DFT results

RPBE gives 3C-AlN(110) surface (4.7 Å thick film) an electron affinity of 3.4 eV. Experimentally, AlN (P63mc) has an electron affinity of 1.9 eV.
LAK predicts that a sheet of CGe2O2 [I-4m2, No. 119] (thickness 1 layer) has an electron affinity of 5.6 eV.
DFT-PBE gives a sheet of HfZrS4 an electron affinity of 5.3 eV.
DFT-r2SCAN gives AlAs3Ga4P2(100) surface [I-4m2, No. 119] (5.9 Å thick film) an electron affinity of 4.9 eV.
r2SCAN+D4 gives a sheet of LiOH [P4/nmm] (2 layers) an electron affinity of 0.6 eV.
DFT-PBEsol predicts that a (11-20)-oriented surface of magnesium zinc oxide (MgZnO2) [P-6m2, No. 187] (5.2 Å thick film) has an electron affinity of 3.6 eV.
DFT-PBE predicts that GeO4Si(110) surface [C2221, No. 20] (15.2 Å thick film) has an electron affinity of 4.1 eV.
DFT-PBEsol predicts that the (110) surface of 3C-SiC [F-43m] (7.7 Å film, hydrogen-capped) has an electron affinity of 3.2 eV.